Calculated properties

Compound  Space group  System  Functional  Ionization potential [eV]
AlB3N3P  Cm  (010) surface, 7.0 Å film  LAK  5.21